Calculated properties

When a C atom (in a molecule with no bond to the surface; bonded to O and Co; one of 2 alike) of intact adsorbed CoCp(CO)2 on SiO2 (amorphous, 4.1 surface OH per nm²) (at a coverage of 0.69/nm²) is calculated with r²SCAN on r²SCAN+rVV10 geometries (remark: one small patch, and a learned potential made the glass; the surface is metastable, as it has a lower form), the Bader charge on C in the ground state is 0.95 e, the C Bader charge (core-hole state, incl. hole charge) is 0.39 e, the number of electrons gained by the adsorbate on core-hole formation from Bader analysis, which overestimates the charge transfer is 0.06 and the spread of the C 1s initial-state shifts across like atoms (highest minus lowest) is 0.19 eV.